First-principles data

[DFT-r2SCAN] Ba2ZrTiO6(110) surface (Fm-3m), terminated by 2 O over Ba2ZrTiO2: outer atoms move out from slab middle (O) = -0.16 Å
[DFT-r2SCAN] NiPt(20-1) surface (C2/m), terminated by Ni over Pt: outer atoms move out from slab middle (Ni) = -0.22 Å